{"formula": "cubic Rb2AgCrCl6", "sg": "Fm-3m, No. 225", "xc": "r2SCAN", "lattice constant a [Å]": 10.10}